r2SCAN meta-GGA gives Sn8IrCa4 in Pmm2 an Ir 5d orbital occupancy per atom of 8.3, an occupied Ir 5d band centre relative to EF of -2.92 eV, a Sn 5s orbital occupancy per atom of 1.6, an occupied Sn 5s band centre relative to EF of -7.15 eV, a Sn 5p orbital occupancy per atom of 2.9 and an occupied Sn 5p band centre relative to EF of -2.53 eV.
r2SCAN meta-GGA predicts that Rb4Mg3H10 in Cmce has a Rb 4p orbital occupancy per atom of 6.0, an occupied Rb 4p band center relative to the valence band maximum of -10.25 eV, a H 1s orbital occupancy per atom of 1.7 and an occupied H 1s band center relative to the valence band maximum of -1.40 eV.
r²SCAN+rVV10 gives alpha-zirconium nitride iodide a Zr 4d orbital occupancy per atom of 2.1, an occupied Zr 4d band center relative to the valence band maximum of -3.24 eV, a N 2p orbital occupancy per atom of 4.1, an occupied N 2p band center relative to the valence band maximum of -2.90 eV, an I 5p orbital occupancy per atom of 5.3 and an occupied I 5p band center relative to the valence band maximum of -1.88 eV.
r2SCAN meta-GGA gives GaZrRh2 in I4/mmm a Ga 4p orbital occupancy per atom of 2.3 and an occupied Ga 4p band centre relative to EF of -3.62 eV.
r²SCAN+rVV10 predicts that VCu2KCl8 in P-1 has a K 3p orbital occupancy per atom of 6.0, an occupied K 3p band center relative to the valence band maximum of -12.81 eV, a Cu 3d orbital occupancy per atom of 9.5, an occupied Cu 3d band center relative to the valence band maximum of -1.66 eV, a V 3d orbital occupancy per atom of 3.4 and an occupied V 3d band center relative to the valence band maximum of -3.18 eV.
r2SCAN meta-GGA predicts that Ni4SrGe6 in I-42m has a Ni 3d orbital occupancy per atom of 8.9, an occupied Ni 3d band centre relative to EF of -2.58 eV, a Ge 4s orbital occupancy per atom of 1.5, an occupied Ge 4s band centre relative to EF of -8.91 eV, a Ge 4p orbital occupancy per atom of 2.9 and an occupied Ge 4p band centre relative to EF of -3.75 eV.
r²SCAN+rVV10 gives Bi2Pd2La in P4/nmm a La 5d orbital occupancy per atom of 2.0, an occupied La 5d band centre relative to EF of -2.25 eV, a La 4f orbital occupancy per atom of 0.2, an occupied La 4f band centre relative to EF of -1.62 eV, a Pd 4d orbital occupancy per atom of 9.4 and an occupied Pd 4d band centre relative to EF of -3.28 eV.
r2SCAN meta-GGA gives Ir2Rh3Y2B4 in Fmmm a B 2p orbital occupancy per atom of 2.5 and an occupied B 2p band centre relative to EF of -4.65 eV.
r2SCAN meta-GGA predicts that Er3Cu4Sn4 in Immm has an Er 5d orbital occupancy per atom of 2.2, an occupied Er 5d band centre relative to EF of -2.49 eV, a Cu 3d orbital occupancy per atom of 9.7, an occupied Cu 3d band centre relative to EF of -3.26 eV, a Sn 5s orbital occupancy per atom of 1.4 and an occupied Sn 5s band centre relative to EF of -8.01 eV.
r2SCAN meta-GGA predicts that Ga2PdRhSr in P4/nmm has a Ga 4p orbital occupancy per atom of 2.2 and an occupied Ga 4p band centre relative to EF of -2.84 eV.
r2SCAN meta-GGA gives Sc2Ni3Si5 in Cmc21 a Sc 3d orbital occupancy per atom of 2.1, an occupied Sc 3d band centre relative to EF of -3.13 eV, a Ni 3d orbital occupancy per atom of 8.9, an occupied Ni 3d band centre relative to EF of -3.40 eV, a Si 3p orbital occupancy per atom of 2.9 and an occupied Si 3p band centre relative to EF of -4.69 eV.
r²SCAN+rVV10 predicts that SnMo6Te6 in C2/m has a Sn 5s orbital occupancy per atom of 1.9, an occupied Sn 5s band centre relative to EF of -6.84 eV, a Sn 5p orbital occupancy per atom of 1.9, a Mo 4d orbital occupancy per atom of 5.2, an occupied Mo 4d band centre relative to EF of -2.96 eV and a Te 5s orbital occupancy per atom of 1.8.
r2SCAN meta-GGA gives Ir2MnTi in Fm-3m a Ti 3d orbital occupancy per atom of 2.8, an occupied Ti 3d band centre relative to EF of -3.24 eV, a Mn 3d orbital occupancy per atom of 5.5, an occupied Mn 3d band centre relative to EF of -3.14 eV, an Ir 5d orbital occupancy per atom of 8.1 and an occupied Ir 5d band centre relative to EF of -3.61 eV.
r²SCAN+rVV10 predicts that Bi2Na8Te in Immm has a Te 5p orbital occupancy per atom of 5.3 and an occupied Te 5p band center relative to the valence band maximum of -2.54 eV.
r2SCAN meta-GGA predicts that Ir5VNb4 in P4/mmm has a Nb 4d orbital occupancy per atom of 4.2, an occupied Nb 4d band centre relative to EF of -2.69 eV, a V 3d orbital occupancy per atom of 3.8, an occupied V 3d band centre relative to EF of -2.60 eV, an Ir 5d orbital occupancy per atom of 7.9 and an occupied Ir 5d band centre relative to EF of -3.33 eV.
r2SCAN meta-GGA predicts that In8Cu4La in I4/mmm has a La 5d orbital occupancy per atom of 2.4, an occupied La 5d band centre relative to EF of -2.54 eV, a La 4f orbital occupancy per atom of 0.2, an occupied La 4f band centre relative to EF of -1.20 eV, a Cu 3d orbital occupancy per atom of 9.8 and an occupied Cu 3d band centre relative to EF of -3.40 eV.
r²SCAN+rVV10 gives InBaKBr6 in P-31c a K 3p orbital occupancy per atom of 6.0, an occupied K 3p band center relative to the valence band maximum of -11.88 eV, a Ba 5p orbital occupancy per atom of 6.0, an occupied Ba 5p band center relative to the valence band maximum of -11.21 eV, an In 5s orbital occupancy per atom of 0.9 and an occupied In 5s band center relative to the valence band maximum of -5.44 eV.
r2SCAN meta-GGA predicts that Ga2NiCo in P4/mmm has a Ga 4p orbital occupancy per atom of 2.4 and an occupied Ga 4p band centre relative to EF of -4.76 eV.
r²SCAN+rVV10 gives C10H8F2O2 in P-1 a C 2p orbital occupancy per atom of 2.5, an occupied C 2p band center relative to the valence band maximum of -3.95 eV, a H 1s orbital occupancy per atom of 0.7, an occupied H 1s band center relative to the valence band maximum of -5.38 eV, an O 2p orbital occupancy per atom of 4.4 and an occupied O 2p band center relative to the valence band maximum of -3.37 eV.
r2SCAN meta-GGA gives Sc5CaS6 in C2/m a Sc 3d orbital occupancy per atom of 2.0, a S 3p orbital occupancy per atom of 4.9 and an occupied S 3p band centre relative to EF of -5.47 eV.
r²SCAN+rVV10 predicts that YMnInTe3 in Pnma has a Te 5s orbital occupancy per atom of 1.8, an occupied Te 5s band center relative to the valence band maximum of -10.93 eV, a Te 5p orbital occupancy per atom of 4.6 and an occupied Te 5p band center relative to the valence band maximum of -2.44 eV.
r2SCAN meta-GGA predicts that CrMoWTi in F-43m has a Ti 3d orbital occupancy per atom of 2.8, an occupied Ti 3d band centre relative to EF of -1.74 eV, a W 5d orbital occupancy per atom of 4.9, an occupied W 5d band centre relative to EF of -2.47 eV, a Mo 4d orbital occupancy per atom of 5.4 and an occupied Mo 4d band centre relative to EF of -2.26 eV.
r2SCAN meta-GGA gives Cu4Ni2Hf3 in P-62m a Hf 5d orbital occupancy per atom of 3.2, an occupied Hf 5d band centre relative to EF of -2.60 eV, a Ni 3d orbital occupancy per atom of 8.8, an occupied Ni 3d band centre relative to EF of -2.45 eV, a Cu 3d orbital occupancy per atom of 9.7 and an occupied Cu 3d band centre relative to EF of -3.35 eV.
r²SCAN+U predicts that VCrLaCaO6 in Pc has a V 3d orbital occupancy per atom of 2.9, an occupied V 3d band center relative to the valence band maximum of -3.71 eV, an O 2p orbital occupancy per atom of 5.0 and an occupied O 2p band center relative to the valence band maximum of -3.63 eV.